Computed values

At the r2SCAN level, ordered TiMnIrGe₀.₅Si₀.₅ (P-4m2) shows a mean Bader charge (Ti) of 1.43 e, a mean Bader charge (Mn) of 0.02 e, a mean Bader charge (Ir) of -1.69 e, a mean Bader charge (Ge) of 0.06 e and a mean Bader charge (Si) of 0.40 e.